PdGe2 [Fm-3m], (111) surface plane, Ge-terminated, with Pd beneath
functional: r2SCAN meta-GGA
direction-averaged surface stress (tensile positive): 1.2 N/m

DyK3As2S8 [C2/c], (010) surface plane, terminated by K (out of KS2), with half a plane of K, 2 S (out of KS2) and 2 As beneath
functional: r2SCAN+rVV10
remark: 4f levels left out
direction-averaged surface stress (tensile positive): 0.2 N/m

InRuEr2 [P4/mmm], (100) surface plane, terminated by half a plane of Er, with RuIn beneath
functional: r2SCAN meta-GGA
direction-averaged surface stress (tensile positive): 0.7 N/m

Ag2SbBS4 [Pmn21], (110) surface plane, Sb-terminated, with S beneath
functional: r2SCAN meta-GGA
direction-averaged surface stress (tensile positive): 0.5 N/m

Ti3Ba4O10 [Fmm2], (010) surface plane, BaO-terminated, with TiO2 beneath
functional: r2SCAN meta-GGA
direction-averaged surface stress (tensile positive): 1.3 N/m

Sc5Sn3 [P63/mcm], (10-11) surface, ending in Sc over Sn
functional: r2SCAN meta-GGA
direction-averaged surface stress (tensile positive): 0.9 N/m

Ni2SrAs2 [I4/mmm], (103) surface plane, Ni-terminated, with As beneath
functional: r2SCAN meta-GGA
direction-averaged surface stress (tensile positive): 0.8 N/m

Zn2SrP2 [P-3m1], (0001) surface plane, Zn-terminated, with P beneath
functional: r2SCAN meta-GGA
direction-averaged surface stress (tensile positive): 0.9 N/m